DFT results

compound	case	method	remark	result
wurtzite GaN in which Be replaces 4.17% of the cations and O replaces 4.17% of the anions	fully relaxed, one Ga46Be2N46O2 SQS, uniform switching through the layered hexagonal (P6_3/mmc) structure	DFT-PBEsol	not checked against measurements	ferroelectric switching energy barrier 443.5 meV per formula unit; ΔE between final and initial polarization states, E_final − E_initial, with dopants kept on their original sites 0.9 meV per formula unit; spontaneous polarization P_s (half the switched charge along c) 132.9 μC cm⁻²
W(110) at a terrace loading of 8.0 F/nm²	etch step *WOF2 + *F → WOF3(g) (the W is an adatom, and takes F from the terrace), 1.13 nm² surface cell	RPBE//r²SCAN+rVV10	not checked against measurements; a higher saddle may lie on the way; the saddle may be that of another motion	kinetic barrier 0.35 eV; barrier for the reverse step, starting from the adsorbed products 0.54 eV
amorphous InGaZnO4	O atom (bonded to 2 In, 1 Ga and 1 Zn; 3.08 Å from the defect) at an O vacancy (charge 0; the missing O was bonded to 1 In, 1 Ga and 2 Zn; nearest metals In at 1.7 Å, Zn at 1.9 Å, Zn at 2.1 Å, Ga at 2.6 Å and In at 3.3 Å)	DFT-r2SCAN	not checked against measurements; a learned potential made the glass; with the core hole its sign may differ	initial-state chemical shift of the O 1s binding energy from its mean in the defect-free film -0.26 eV; initial-state O 1s core-level binding energy shift relative to the same atom in the defect-free structure 0.06 eV
amorphous oxide of In and Zn in the atomic ratio 1:1	H atom (neighbours Zn at 1.68 Å (which has 4 O), In at 1.79 Å (4 O); nearest O at 2.44 and 2.51 Å) at interstitial H (charge -1; as H on metal; nearest metals Zn at 1.7 Å, In at 1.8 Å, Zn at 2.7 Å, Zn at 2.8 Å and Zn at 2.8 Å)	HSE06 on r²SCAN geometries	such values missed their lab check, which had only other elements; a learned potential made the glass; usually not the lowest form at this charge	²H quadrupolar coupling constant (C_Q) 0.097 MHz; asymmetry parameter η of the electric field gradient tensor 0.07
wurtzite-structure AlN containing 12.5 at.% lithium and 12.5 at.% phosphorus relative to total cations	no applied stress, one SQS realization with cell contents Al36Li6P6N48, uniformly poled (one domain)	DFT-PBEsol	not checked against measurements	e33 1.71 C/m2; e31 -0.66 C/m2; e15 -0.39 C/m2; clamped-film piezoelectric coefficient e31,f -1.37 C/m2
layer of atomic oxygen adsorbed on silicon-terminated C49-TiSi2(021) (cell axes ordered a < c < b)	surface cell area 1.36 nm²	optB88-vdW//rev-vdW-DF2	not checked against measurements	mean energy of formation per adsorbate from O2(g) at 0.7 per nm² -3.84 eV; mean energy of formation per adsorbate from O2(g) at 2.2 per nm² -3.81 eV; mean energy of formation per adsorbate from O2(g) at 3.7 per nm² -3.79 eV
elementary step CH3C(CH2)CH3* + * → CH3C(CH)CH3* + H* on Ru(10-11)	-	harmonic transition-state theory on rev-vdW-DF2	this method missed its lab check on barriers	log10 of the rate constant of the forward reaction in s⁻¹ at 200 °C 11.0; log10 of the rate constant of the forward reaction in s⁻¹ at 300 °C 11.4; log10 of the rate constant of the forward reaction in s⁻¹ at 400 °C 11.7; log10 of the reverse rate constant in s⁻¹ at 300 °C, per site at unit coverages 6.8; log10 of the reaction probability per gas-surface collision at 300 °C 0.0
fragmentation of RhBr into rhodium and bromine atoms in the vapor phase	-	B2GP-PLYP-D3(BJ)//ωB97X-D3(BJ)	not checked against measurements; includes a large, rough spin-orbit shift; a ground state's spin is unsure; an atom's spin-orbit lowering may be too small	energy required to break the bond at T = 0 K 3.06 eV